DFT results

a-InGaZnO<sub>4</sub> (cooled at 270 K/ps) with interstitial H, averaged over O sites with 1 Ga + 3 Zn neighbours by r2SCAN (remark: a learned potential made the glass; not checked against measurements) → ΔE relative to the O-site average, q = +1 -0.10 eV